Simulation summary

1. amorphous SiO$_2$ with 4.1 OH/nm², band of the Si-O stretch of O bonded to Hf and Si (mixed with the symmetric Hf-O stretch of O bonded to Hf and Si; the higher in wavenumber of 2 such; one mode per cell) at the reacting site after the step O-H* + O-HfBr3* → (O)2HfBr2* + HBr (earlier: HfBr4 binds at O-H and loses Br as HBr), 1.5 nm² cell: DFT (PBEsol) (remark: not checked against measurements; one small patch, and a learned potential made the glass; the product may have lower forms) absolute IR intensity A per cell (E-field perpendicular to the surface) 370 km/mol